Formula  Case  Theory  Remark  Result
a free-standing (-111) film of 6 cation layers cut from monoclinic (P21/c) HfO2  bare, doped with 2 Gd for Hf and 1 O vacancy per 44 Å² cell, dopants in the second cation layer  one-shot HSE06 on r2SCAN+rVV10 orbitals and geometries  not checked against measurements  dopant solution energy (bixbyite Gd$_{2}$O$_{3}$ consumed, monoclinic HfO$_{2}$ formed) 0.452 eV per Gd
vacuum-separated Hf$_{0.5}$Zr$_{0.5}$O$_{2}$ ($\bar{1}$11) slab containing 6 cation layers and constructed from the monoclinic structure (space group P21/c)  Hf and Zr in alternate planes, bare, doped with 2 Gd for Hf and 1 O vacancy per 44 Å² cell, dopants in the outermost cation layer  r2SCAN+rVV10  not checked against measurements  dopant solution energy (bixbyite Gd$_{2}$O$_{3}$ consumed, monoclinic HfO$_{2}$ formed) -0.427 eV per Gd; change in E$_{vac}$(dopant side) − E$_{vac}$(far side) due to doping -1.16 eV